TaW₅ [Cmmm] by CHGNet 0.3.0 (machine-learned potential) → lowest optical phonon frequency at Γ (imaginary shown as negative) 59.68 cm⁻¹
SrMgCu2Zn2 [P-3m1] by PET-OMAD-S (machine-learned potential) → lowest optical phonon frequency at Γ (imaginary shown as negative) 83.33 cm⁻¹